Simulation summary

Ce$_{3}$AgS$_{6}$ (space group Cmc2$_{1}$, orthorhombic) by r2SCAN => heat of formation -1.86 eV atom⁻¹